Within rev-vdW-DF2, HfCp2Me2 adsorbed on bare Ru(0001) (molecular adsorbate, areal density 0.99 nm⁻²) (remark: at best metastable, as a reacted form is lower in r2SCAN+rVV10) is found to have a min. d(C–Ru), adsorbate C to surface Ru of 2.18 Å.